LaPdRhSn2 (P21/m, #11) by r2SCAN => Bader volume averaged over La sites 23.1 Å3, Bader volume averaged over Rh sites 23.3 Å3, Bader volume averaged over Pd sites 21.6 Å3, Bader volume averaged over Sn sites 21.9 Å3
PSbSc3 (Pmmn, #59) by r2SCAN => Bader volume averaged over Sc sites 13.2 Å3, Bader volume averaged over Sb sites 39.6 Å3, Bader volume averaged over P sites 30.0 Å3